Computed values

We ran PBEsol+D3(BJ) on the (100) surface plane of ordered Ge$_{0.25}$Si$_{0.75}$O$_2$ [Cmmm] (9.1 Å thick layer) and found that its electron affinity (EA) is 4.98 eV.
When a neutral vacancy on the sulfur sublattice (next to 2 Mo and 1 Nb) in a sheet of ReMoNbS$_6$ (supercell size: 27 atoms) is calculated with HSE, the electron affinity (EA) is 4.67 eV.
We ran WC on a (0001) film of BiRb$_3$ (around 12 Å in thickness) and found that its electron affinity (EA) is 2.05 eV.
When a sheet of ordered InSe$_{0.5}$S$_{0.5}$ [R3m] (1 layer thick) is calculated with DFT-LDA (remark: doubtful), the electron affinity (EA) is 4.95 eV.
When a sheet of 1T-HfS$_2$ (2 layers thick) is calculated with PBE+D3(BJ), the electron affinity (EA) is 5.18 eV.
When the (11$\bar{2}$0) surface plane of Al$_2$InYN$_4$ [R3m] (4.7 Å thick layer) is calculated with GGA-PBEsol, the electron affinity (EA) is 3.37 eV.
When the (010) surface of GeSiO4 [Cmmm] (6.2 Å film) is calculated with GGA-PBE, the electron affinity (EA) is 5.66 eV.
When the (001) surface of anhydrite (CaSO4) [Cmcm] (10.5 Å film) is calculated with r2SCAN+D3(BJ), the electron affinity (EA) is 1.12 eV.